Computed values

Compound & Space group & System & Theory & Result \\
\hline
pentaniobium trisilicide & Fmmm & niobium-site gold (11-fold site), 1 out of 20 & HISS & DOS near E$_F$ (about ±0.4 eV) 0.292 states/eV per atom \\
Ta$_4$Ni$_3$ & Cmmm & neutral nickel-on-tantalum antisite (14-fold site), 28 atoms per supercell & r2SCAN & DOS near E$_F$ (about ±0.4 eV) 0.843 states/eV per atom \\
LaIr2SnSb & Cmme & In substituting for Sn, 1 in 6 & r2SCAN+SOC & DOS near E$_F$ (about ±0.4 eV) 0.570 states/eV per atom \\
Sn$_5$Ge$_8$Si & Cm & - & r2SCAN & DOS near E$_F$ (about ±0.4 eV) 0.059 states/eV per atom \\
Hf$_5$BN$_4$ & I4/m & - & r2SCAN+D3(BJ) & DOS near E$_F$ (about ±0.4 eV) 0.234 states/eV per atom \\
Hf$_4$VC$_5$ & R-3m & neutral vacancy on the carbon sublattice (site 2 of 3), 30 atoms per supercell & r2SCAN & DOS near E$_F$ (about ±0.4 eV) 0.205 states/eV per atom \\
La$_3$FeAl$_3$Si$_2$ & P31m & silicon-site germanium, 1 out of 6 & r2SCAN & DOS near E$_F$ (about ±0.4 eV) 0.508 states/eV per atom \\
YMnNi4 & F-43m & Ca substituting for Y, 1 in 4 & SOGGA & DOS near E$_F$ (about ±0.4 eV) 0.850 states/eV per atom; spin polarization ratio near the Fermi energy -33.75 %; total spin magnetic moment of the cell 22.27 μ_B; largest atomic spin magnetic moment 3.813 μ_B \\
Ta$_2$NbIr & P4$_2$/mmc & neutral vacancy on the tantalum sublattice, 32 atoms per supercell & HSE06 & DOS near E$_F$ (about ±0.4 eV) 0.472 states/eV per atom \\
Ta$_2$CrMn$_3$ & R-3m & - & optPBE-vdW & DOS near E$_F$ (about ±0.4 eV) 1.215 states/eV per atom; spin polarization ratio near the Fermi energy 10.45 %; largest atomic spin magnetic moment 1.197 μ_B \\
V2W & Fd-3m & - & MS0 & DOS near E$_F$ (about ±0.4 eV) 0.646 states/eV per atom \\
Y$_2$AgZn$_4$Al$_3$ & P-4m2 & neutral vacancy on the aluminum sublattice (4-fold site), 30 atoms per supercell & HSE06 & DOS near E$_F$ (about ±0.4 eV) 0.367 states/eV per atom \\
Ba$_4$CaSn$_3$O$_{12}$ & Im-3m & - & optB88-vdW & DOS near E$_F$ (about ±0.4 eV) 0.728 states/eV per atom \\
HfCrSi & Pnma & hafnium-site yttrium, 1 out of 8 & PBEsol & DOS near E$_F$ (about ±0.4 eV) 0.657 states/eV per atom \\
Ti3NbC2N2 & Cmmm & neutral N-on-C antisite, 32-atom cell & HSE06 & DOS near E$_F$ (about ±0.4 eV) 0.299 states/eV per atom \\
Ti$_7$VC$_2$N$_6$ & P1 & neutral vacancy on the titanium sublattice (site 7 of 7), 32 atoms per supercell & HSE06 & DOS near E$_F$ (about ±0.4 eV) 0.290 states/eV per atom \\